Calculated properties

We ran GGA-PBEsol on GaAlB2N4 [Cm] (Cm order with 54% unlike pairs) and found that its volume is 8.3 Å³ per atom.